Simulation summary

| formula | space group | system | method | mean electron effective mass [m_e] |
|---|---|---|---|---|
| CdZn4Se5 | I-4m2 | +2.25% shear strain between [110] and [001] | DFT-PBE | 0.08 |